Simulation summary

ZnGaInO4, O primary knock-on atom (PKA), layered Ga/Zn-ordered structure (b < a < c), 1 Ga + 3 In bonded neighbours, 182-atom box, T = 0 K, kick tilted about 3° from [010], 43° off the nearest bond direction, miss distance 0.2 Å to the O atom 3.3 Å ahead, single 15.7 eV run / r2SCAN molecular dynamics (remark: may be off, as a trajectory didn't conserve energy well) / PKA displacement at t = 27.36 fs 2.64 angstrom / PKA displacement at t = 42.33 fs 3.39 angstrom / PKA displacement at t = 62.83 fs 4.09 angstrom / PKA displacement at t = 93.12 fs 4.16 angstrom / PKA displacement at t = 141.31 fs 3.81 angstrom / PKA displacement at t = 210.94 fs 3.58 angstrom
BN (space group F-43m, No. 216), B primary knock-on atom (PKA), E_PKA = 35.7 eV, one run, T = 0 K, 184 atoms, CN = 4 (N), initial velocity ≈3° off [100] and 53° off the PKA→bonded neighbor vector, impact parameter b = 0.2 Å to B 3.6 Å ahead / r2SCAN molecular dynamics / PKA displacement at t = 2.23 fs 0.55 angstrom / PKA displacement at t = 3.14 fs 0.76 angstrom / PKA displacement at t = 4.56 fs 1.07 angstrom / PKA displacement at t = 7.15 fs 1.61 angstrom / PKA displacement at t = 10.5 fs 2.23 angstrom / PKA displacement at t = 15.46 fs 2.76 angstrom
GaN (space group P6_3mc, No. 186), N primary knock-on atom (PKA), wurtzite phase, primary knock-on atom with 4 Ga nearest neighbors, 192-atom simulation cell, T = 0 K, initial velocity ~3° from antiparallel to the vector to one of them, 68° from the vector to a nearest neighbor and 107° from the c-axis, aimed 1.4 Å wide of the N atom 4.3 Å ahead, one 17.2 eV recoil event / r2SCAN molecular dynamics / PKA displacement at t = 2.92 fs 0.44 angstrom / PKA displacement at t = 3.66 fs 0.55 angstrom / PKA displacement at t = 5.14 fs 0.77 angstrom / PKA displacement at t = 8.24 fs 1.19 angstrom / PKA displacement at t = 11.57 fs 1.60 angstrom / PKA displacement at t = 17.44 fs 2.18 angstrom
WSe2, Se primary knock-on atom (PKA), 2H stacking, PKA with 3 bonded W, 150-atom cell, 0 K, lattice from r2SCAN+rVV10, launched along [0.8 -1 0.2 -0.14] (60° from a bonded neighbour), path 1.5 Å from the Se atom 3.0 Å in front, one trajectory with 15.7 eV recoil energy / r2SCAN molecular dynamics (remark: may be off, as a trajectory didn't conserve energy well) / PKA displacement at t = 62.92 fs 2.80 angstrom / PKA displacement at t = 91.9 fs 3.55 angstrom / PKA displacement at t = 141.38 fs 3.90 angstrom / PKA displacement at t = 209.96 fs 3.69 angstrom / PKA displacement at t = 314.96 fs 3.49 angstrom / PKA displacement at t = 464.96 fs 3.72 angstrom